DFT results

formula, system, method, "fluorine-nitrogen distance in the transition-state geometry, for the bond that breaks [Å]", lower bound on the imaginary frequency of the transition state [cm-1]
(110)-oriented GaP with a clean surface, "etch step NF3(g) → F (on 1 Ga) + NF2 (on 1 P) (NF3 breaking its N-F bond), surface area of 1.25 nm² per cell", r2SCAN+rVV10, 1.58, 229